Calculated properties

| Compound | Space group | Functional | Calculated minimum direct band gap [eV] | Crystallographic density D<sub>x</sub> [g/cc] | Energy above the lowest-energy combination of other phases [meV atom⁻¹] |
|---|---|---|---|---|---|
| CaCuAs | P6<sub>3</sub>/mmc | HSE06 | 1.20 | 4.91 | -130 |